{"compound": "Ra2Ca2Sb2O", "space_group": "I4/mmm", "method": "r2SCAN+rVV10", "EFG V_zz (Ra) [×10²¹ V/m²]": 2.42, "EFG asymmetry parameter η at the Ra site": 0.00, "EFG V_zz (Ca) [×10²¹ V/m²]": -3.15, "EFG asymmetry parameter η at the Ca site": 0.11, "magnitude of the Ca quadrupole coupling constant [MHz]": 3.11, "highest Ca NQR frequency [MHz]": 0.666}